First-principles data

## Zn (single atom) / free-standing pristine 1L 1H-WS$_2$
rev-vdW-DF2 on r²SCAN+rVV10 geometries results
remark: the same calculation in r2SCAN+rVV10 missed its lab check
binding energy (at its deepest site, against the free atom, positive if bound): 0.14 eV
energy relative to the free atom (at the transition state for passing through): 6.61 eV

## interstitial N at the Σ3 (112)[1-10] symmetric tilt grain boundary in L12 Al3Sc, most stable interstitial site, one solute atom per 1.64 nm²
r2SCAN results
remark: not checked against measurements
segregation energy from an interstitial site in bulk Al3Sc (negative if bound): -0.98 eV

## 5-atom Mo cluster on CH$_3$-terminated Si(111), with one CH$_3$ per top-layer Si atom, most stable configuration found, no reaction with the surface
rev-vdW-DF2 results
remark: the same calculation in r2SCAN+rVV10 missed its lab check; rests on an intact structure that is metastable against reacting with the surface
energy per atom relative to the bulk metal: 3.34 eV
binding energy per atom against free atoms (positive if bound): 3.42 eV
energy to split into adsorbed clusters of 3 and 2 atoms: 4.71 eV

## the transition state for diffusion of C into the Rh(110) surface, 1.6 C atoms/nm², between its most stable site up to 2.15 Å deep and that 2.15 to 4.3 Å deep
rev-vdW-DF2 results
vibrational frequency of C in the fixed host (lower of two modes across the path): 658 cm⁻¹
vibrational frequency of C in the fixed host (higher of two modes across the path): 844 cm⁻¹

## Cu substituting for Ru at the metastable form of the coincidence interface of RuAl(110) with O-terminated α-quartz SiO2(0001), solute on an Ru site 0.5 Å from the interface, one per 1.26 nm², 10:6 cell match, 0° rotation, SiO$_2$ strain 1.1% and -1%
r2SCAN results
remark: not checked against measurements; an idealized interface, with no sites tried inside the SiO2; the partner has distorted; the clean interface may be only metastable; the host has moments that may be an artifact; the interface was relaxed in a higher electronic state
segregation energy from a substitutional site in bulk RuAl (negative if bound): -0.31 eV

## gaseous SnMeF3, name: trifluoro(methyl)tin
r²SCAN-D4//ωB97X-D3(BJ) results
remark: not checked against measurements
vertical ionization energy: 12.01 eV
adiabatic ionization energy: 11.23 eV
vertical electron affinity: 0.36 eV
adiabatic electron affinity: 1.43 eV
anion vertical detachment energy: 2.99 eV

## gas-phase reaction GeMe3(OtBu) → GeMe3(OH) + Me2C=CH2
ωB97M-V//PBE0-D3(BJ) results
remark: not checked against measurements
reaction enthalpy at 298 K: 58.0 kJ/mol
Gibbs energy of reaction at 298 K and 1 bar: 1 kJ/mol
Gibbs energy of reaction at 500 K and 1 bar: -39 kJ/mol
Gibbs energy of reaction at 700 K and 1 bar: -78 kJ/mol

## orthorhombic IrGe [Pnma], r²SCAN meta-GGA geometry, axes labelled c, a, b from longest to shortest
r2SCAN results
product ρλ of resistivity and mean free path (constant mean free path, along a): 17.8 ×10⁻¹⁶ Ω m²
product ρλ of resistivity and mean free path (constant mean free path, along b): 7.84 ×10⁻¹⁶ Ω m²
product ρλ of resistivity and mean free path (constant mean free path, along c): 11.6 ×10⁻¹⁶ Ω m²
product ρλ of resistivity and mean free path (constant mean free path, from the conductivity's mean over directions): 11.1 ×10⁻¹⁶ Ω m²